Simulation summary

CaSnO₃ (001) surface (Pnma), 11.2 Å film
functional: LDA
remark: doubtful: it includes the strain energy of another functional's geometry
surface energy: 1.60 J/m2

Sn₂GeSeTe₂ (P3m1), neutral point defect V(Ge), 24-atom cell, from the pure elements
functional: PBEsol
defect formation energy: 0.35 eV

Si3GeSn2 (Imm2)
functional: PET-OMat-S (machine-learned potential)
shear modulus (Hill average): 30.91 GPa
Young's modulus (Hill average): 78.67 GPa

cuprite (Cu₂O), (111) face, 10.0 Å film
functional: PBE
mean distance to the nearest neighbour: 1.858 Å
distance between the film's outermost nuclei: 8.845 Å
shortest distance between two atoms: 1.831 Å